Computed values

When Li2YBiS4 (space group #166) is calculated with DFT-PBE, the enthalpy of formation is -1.31 eV per atom.

We ran r2SCAN+rVV10 on RbLiTlAsO4 (space group #36) and found that its enthalpy of formation is -1.72 eV per atom.